## Rh2CoSe6 in No. 12
optPBE-vdW results
N(E) within ~0.2 eV of EF: 0.295 states/eV per atom